First-principles data

crystal  space group  system  method  remark  result  measured
trigonal K$_3$OS$_2$  P3  -  PBE  doubtful: the cell and its end members may not have kept one structure  KS–KO mixing energy (P$\bar{6}$2m endmembers as reference) -43.87 meV per atom  -
orthorhombic Cd$_2$S$_2$SeZn  Imm2  (100) surface plane, 6.1 Å thick  PBEsol  -  ionisation energy 5.82 eV  -
rhombohedral ordered Si$_{0.5}$Ge$_{0.5}$  R$\bar{3}$m  gallium-for-silicon substitution, sublattice concentration 1/14  mBJ  -  computed largest energy gap near the Fermi level 0.909 eV; computed HOMO-LUMO gap 0.000 eV  Si0.5Ge0.5 (alloy, amorphous): optical gap = 1.45 eV (film, hydrogenated a-Si,Ge:H, about 50 at.% Ge, glow discharge, Tauc plot)
monoclinic Al$_2$In$_4$P$_3$Sb$_3$  Cm  -  r2SCAN  -  ΔE$_f$ -0.28 eV/atom  -
InGaAl2N4  I-4  neutral Ga vacancy, 40-atom cell  r2SCAN+D3(BJ)  -  total magnetic moment per cell 3 μB; maximum spin magnetic moment on a single atom 0.474 μB  -
ZrPtGe2  Pmn21  (100) surface, 8.2 Å film  PET-MAD-S 1.6 (machine-learned potential)  -  surface energy 1.35 J/m²  -
rhombohedral CoNiPt$_2$Si$_2$  R3m  -  MACE-MPA-0 (machine-learned potential)  -  ΔE$_f$ -0.49 eV/atom  -
orthorhombic ordered W$_{0.2}$Mo$_{0.8}$C  Amm2  neutral tungsten-on-molybdenum antisite (site 1 of 2), 30-site supercell, all Δμ = 0 relative to the elemental phases  r2SCAN  doubtful: it includes the strain energy of another functional's geometry  E$_{form}$ -0.02 eV  -